First-principles data

- BaSr2Pt3 (No. 189): r2SCAN+rVV10 volume 28.0 Å³ per atom